Simulation summary

r2SCAN on HSE06 geometries run on hexagonal La2O3 [P-3m1], Cr on La's site, charge 0, spin 3/2, about Cs symmetry, nucleus: La with 7 O at 2.37 to 2.77 Å, 3.89 Å from the atom with the most spin, mean of 2 alike (remark: hardly checked against measurements for such a metal; the isotropic part lacks core polarization) finished: isotropic HFCC for lanthanum-139 = -1.77 MHz, b(¹³⁹La) (A∥ = a_iso + 2b) = 0.24 MHz